First-principles data

a-YSiZrON (29.9 at.% Y, 6.1 at.% Si, 4.9 at.% Zr, 43.1 at.% O and 15.9 at.% N) was studied in r2SCAN+rVV10 (remark: a learned potential made the glass), where its mass per unit volume equals 4.892 g/cm³, its Young modulus equals 118.984 GPa, its average cation coordination equals 5.717, its average bond distance equals 2.230 Å and its formation energy equals -3.110 eV atom⁻¹.
amorphous Ga39In39Zn22 oxide was studied in r2SCAN+rVV10 (remark: a learned potential made the glass), where its volumetric mass density equals 5.98 g/cm³.
amorphous silicon aluminum tantalum oxide (Si₀.₄₄Al₀.₄Ta₀.₁₆O₁.₈₈) was studied in a learned potential, where its density (d) equals 3.312 g/cm³, its number density (ρ_N) equals 69.915 atoms/nm³ and its mean coordination of the cations equals 4.281.
Within r2SCAN+rVV10, amorphous aluminum silicon barium oxide (Al₀.₅₈Si₀.₃₅Ba₀.₀₇O₁.₆₄) (remark: a learned potential made the glass) is found to have a volumetric mass density of 2.99 g/cm³.
Within r2SCAN+rVV10, amorphous zinc indium hafnium gallium oxide (Zn₀.₄₆In₀.₂₆Hf₀.₁₅Ga₀.₁₃O₁.₃₄₅) (remark: a learned potential made the glass) is found to have a volumetric mass density of 6.75 g/cm³.
amorphous hafnium silicon magnesium oxide (Hf₀.₅₁Si₀.₃₃Mg₀.₁₆O₁.₈₄) was studied in r2SCAN+rVV10 (remark: a learned potential made the glass), where its mass per unit volume equals 6.318 g/cm³, its Young modulus equals 113.280 GPa, its average cation coordination equals 5.288, its average bond distance equals 1.979 Å and its formation energy equals -3.362 eV atom⁻¹.
Within r2SCAN+rVV10, a-As-Se-Ge (31 at.% Se and 30 at.% Ge, balance As) (remark: a learned potential made the glass) is found to have a mass per unit volume of 4.684 g/cm³, a Young modulus of 29.130 GPa, a mean coordination number of 2.993, an average bond distance of 2.453 Å and a formation energy of -0.024 eV atom⁻¹.
Within r2SCAN, Co-Si-Sc metallic glass (13 at.% Si and 11 at.% Sc, balance Co) (remark: a learned potential made the glass) is found to have a volumetric mass density of 7.31 g/cm³.
Within r2SCAN+rVV10, amorphous Hf58Al42 oxynitride with 7% N (remark: a learned potential made the glass) is found to have a mass per unit volume of 7.423 g/cm³, a Young modulus of 155.470 GPa, an average cation coordination of 5.599, an average bond distance of 2.010 Å and a formation energy of -3.377 eV atom⁻¹.
Within a learned potential, a-Te-Ge (39 at.% Ge, balance Te) is found to have a density (d) of 5.421 g/cm³, a number density (ρ_N) of 30.752 atoms/nm³ and a mean coordination number of 2.923.
a-ZrHfON (20.6 at.% Zr, 14.9 at.% Hf, 51.6 at.% O and 12.9 at.% N) was studied in r2SCAN+rVV10 (remark: a learned potential made the glass), where its volumetric mass density equals 7.26 g/cm³.
Within r2SCAN+rVV10, amorphous Si79B13Mg8 oxynitride with 59% N (remark: a learned potential made the glass) is found to have a mass per unit volume of 2.682 g/cm³, a Young modulus of 160.075 GPa, an average cation coordination of 3.903, an average bond distance of 1.716 Å and a formation energy of -1.715 eV atom⁻¹.
Within a learned potential, a-SiLaON (31.1 at.% Si, 5.1 at.% La, 51.7 at.% O and 12.1 at.% N) is found to have a density (d) of 3.063 g/cm³, a number density (ρ_N) of 71.659 atoms/nm³ and a mean coordination of the cations of 4.386.
amorphous 61.1SiO2–19.7Ta2O5–7.6Al2O3–11.5TiO2 (mol%) was studied in a learned potential, where its density (d) equals 3.806 g/cm³, its number density (ρ_N) equals 64.120 atoms/nm³ and its mean coordination of the cations equals 4.435.
Within r2SCAN+rVV10, amorphous B31Si26Al24Ti19 oxide (remark: a learned potential made the glass) is found to have a mass per unit volume of 2.564 g/cm³, a Young modulus of 65.513 GPa, an average cation coordination of 3.936, an average bond distance of 1.658 Å and a formation energy of -2.922 eV atom⁻¹.
Within r2SCAN+rVV10, a-S-As (41 at.% As, balance S) (remark: a learned potential made the glass) is found to have a mass per unit volume of 3.142 g/cm³, a Young modulus of 14.546 GPa, a mean coordination number of 2.410, an average bond distance of 2.286 Å and a formation energy of -0.069 eV atom⁻¹.
amorphous hafnium scandium tantalum oxide (Hf₀.₇₈Sc₀.₁₄Ta₀.₀₈O₁.₉₇) was studied in r2SCAN+rVV10 (remark: a learned potential made the glass), where its mass per unit volume equals 8.801 g/cm³, its Young modulus equals 153.673 GPa, its average cation coordination equals 6.374, its average bond distance equals 2.101 Å and its formation energy equals -3.687 eV atom⁻¹.
Within r2SCAN+rVV10, a-Te-Se-Si-Ge (35 at.% Se, 10 at.% Si and 6 at.% Ge, balance Te) (remark: a learned potential made the glass; the alloy has partly unmixed) is found to have a volumetric mass density of 4.78 g/cm³.
Within r2SCAN+rVV10, a-Se-S-As (31 at.% S and 26 at.% As, balance Se) (remark: a learned potential made the glass) is found to have a volumetric mass density of 3.71 g/cm³.
Within r2SCAN+rVV10, a-Hf-Zr-Si-O (cation ratio Hf:Zr:Si = 67:20:13) (remark: a learned potential made the glass) is found to have a mass per unit volume of 7.750 g/cm³, a Young modulus of 141.899 GPa, an average cation coordination of 6.140, an average bond distance of 2.077 Å and a formation energy of -3.600 eV atom⁻¹.
amorphous Zn65Ga35 oxide was studied in r2SCAN+rVV10 (remark: a learned potential made the glass), where its volumetric mass density equals 5.35 g/cm³.
Within r2SCAN+rVV10, amorphous silicon aluminum calcium oxide (Si₀.₃₈Al₀.₃₇Ca₀.₂₅O₁.₅₆₅) (remark: a learned potential made the glass) is found to have a volumetric mass density of 2.71 g/cm³.
a-Te-Sb-Ga-Se (37 at.% Sb, 17 at.% Ga and 6 at.% Se, balance Te) was studied in r2SCAN+rVV10 (remark: a learned potential made the glass), where its volumetric mass density equals 5.66 g/cm³.
amorphous Sn60In26Ga14 oxide was studied in r2SCAN+rVV10 (remark: a learned potential made the glass), where its mass per unit volume equals 6.559 g/cm³, its Young modulus equals 118.903 GPa, its average cation coordination equals 5.676, its average bond distance equals 2.074 Å and its formation energy equals -1.795 eV atom⁻¹.
Within r2SCAN+rVV10, amorphous Hf95La5 oxide (remark: a learned potential made the glass) is found to have a mass per unit volume of 9.205 g/cm³, a Young modulus of 140.301 GPa, an average cation coordination of 6.419, an average bond distance of 2.123 Å and a formation energy of -3.725 eV atom⁻¹.
amorphous tantalum titanium bismuth oxide (Ta₀.₅Ti₀.₄Bi₀.₁O₂.₂) was studied in r2SCAN+rVV10 (remark: a learned potential made the glass), where its volumetric mass density equals 6.60 g/cm³.
amorphous Ge25Sb14Se55Te6 was studied in r2SCAN+rVV10 (remark: a learned potential made the glass), where its volumetric mass density equals 4.77 g/cm³.
a-Se-Sb-Si (16 at.% Sb and 16 at.% Si, balance Se) was studied in r2SCAN+rVV10 (remark: a learned potential made the glass), where its mass per unit volume equals 4.240 g/cm³, its Young modulus equals 14.387 GPa, its mean coordination number equals 2.533, its average bond distance equals 2.438 Å and its formation energy equals -0.260 eV atom⁻¹.
Within a learned potential, a-SiAlON (33.8 at.% Si, 3.8 at.% Al, 40.6 at.% O and 21.8 at.% N) is found to have a density (d) of 2.623 g/cm³, a number density (ρ_N) of 78.722 atoms/nm³ and a mean coordination of the cations of 4.005.
Within r2SCAN, Ti-Ta-Cu metallic glass (30 at.% Ta and 15 at.% Cu, balance Ti) (remark: a learned potential made the glass; some cells are partly ordered) is found to have a volumetric mass density of 8.92 g/cm³.
Within r2SCAN+rVV10, a-Se-As (27 at.% As, balance Se) (remark: a learned potential made the glass) is found to have a mass per unit volume of 4.368 g/cm³, a Young modulus of 13.642 GPa, a mean coordination number of 2.273, an average bond distance of 2.408 Å and a formation energy of 0.007 eV atom⁻¹.
amorphous aluminum tantalum zirconium oxide (Al₀.₇₈Ta₀.₁₄Zr₀.₀₈O₁.₆₈) was studied in r2SCAN+rVV10 (remark: a learned potential made the glass), where its volumetric mass density equals 4.43 g/cm³.